Simulation summary

## Sn₂Se₃S, 2D sheet
PET-OMAD-S (machine-learned potential) results
remark: doubtful: the cell and its end members may not have kept one structure
mixing enthalpy ΔH_mix with respect to SnS₂ and SnSe₂ in the same 2D structure: 4.749 meV atom⁻¹

## barium disilicide (BaSi₂) (C2/m), (010) face, film thickness 6.3 Å
PET-MAD-S 1.6 (machine-learned potential) results
surface energy σ: 0.6 J/m2